tetragonal Cs3LaI6 [P42/m, #84] by r2SCAN+rVV10 → specific heat at constant volume at 298 K 0.190 kJ/(kg K)
PrHo3S6 [P21/m] by DFT-r2SCAN → specific heat at constant volume at 298 K 0.279 kJ/(kg K)
triclinic Sn2MoF8 [P-1, #2] by r2SCAN+U+rVV10 → specific heat at constant volume at 298 K 0.491 kJ/(kg K)
triclinic BiTiNbO6 [P1, #1] by DFT-r2SCAN → specific heat at constant volume at 298 K 0.389 kJ/(kg K)
monoclinic InSbSe [Pm, #6] by r2SCAN+rVV10 → specific heat at constant volume at 298 K 0.229 kJ/(kg K)
ScAlO3 [P21/m] by DFT-r2SCAN → specific heat at constant volume at 298 K 0.719 kJ/(kg K)
K6MgO4 [P63mc] by DFT-r2SCAN → specific heat at constant volume at 298 K 0.766 kJ/(kg K)
monoclinic Cs2AlP3O10 [P21/c, #14] by DFT-r2SCAN → specific heat at constant volume at 298 K 0.480 kJ/(kg K)
rhombohedral Sr6ScAl(BO3)6 [R-3, #148] by DFT-r2SCAN → specific heat at constant volume at 298 K 0.558 kJ/(kg K)
γ-PdCl2 [P21/c] by r2SCAN+rVV10 → specific heat at constant volume at 298 K 0.385 kJ/(kg K)
monoclinic MgMnGe2O6 [C2/c, #15] by r2SCAN+U → specific heat at constant volume at 298 K 0.569 kJ/(kg K)
NaSmCoWO6 [P21] by r2SCAN+U → specific heat at constant volume at 298 K 0.383 kJ/(kg K)
monoclinic CsIn5S8 [C2/m, #12] by DFT-r2SCAN → specific heat at constant volume at 298 K 0.337 kJ/(kg K)
orthorhombic lanthanum(III) selenite [Pnma, #62] by DFT-r2SCAN → specific heat at constant volume at 298 K 0.412 kJ/(kg K)
B-type aluminium metaphosphate [P21/c, #14] by DFT-r2SCAN → specific heat at constant volume at 298 K 0.726 kJ/(kg K)
tetragonal Ca3Cu2O4Cl2 [I4/mmm, #139] by DFT-r2SCAN → specific heat at constant volume at 298 K 0.618 kJ/(kg K)
monoclinic PdPt2F9 [C2, #5] by DFT-r2SCAN → specific heat at constant volume at 298 K 0.376 kJ/(kg K)
Na2ZrGe2O7 [P-1] by DFT-r2SCAN → specific heat at constant volume at 298 K 0.580 kJ/(kg K)
tetragonal NdTeF [P4/nmm, #129] by DFT-r2SCAN → specific heat at constant volume at 298 K 0.245 kJ/(kg K)
BaCaMgSb2 [Cmc21] by r2SCAN+rVV10 → specific heat at constant volume at 298 K 0.269 kJ/(kg K)
RbUO2(NO3)3 [R-3c] by DFT-r2SCAN → specific heat at constant volume at 298 K 0.480 kJ/(kg K)
monoclinic DyTiO3Cl [C2/m, #12] by DFT-r2SCAN → specific heat at constant volume at 298 K 0.405 kJ/(kg K)
orthorhombic LaMg2VN4 [Pmn21, #31] by DFT-r2SCAN → specific heat at constant volume at 298 K 0.499 kJ/(kg K)
monoclinic sodium zinc orthophosphate [P21/c, #14] by DFT-r2SCAN → specific heat at constant volume at 298 K 0.664 kJ/(kg K)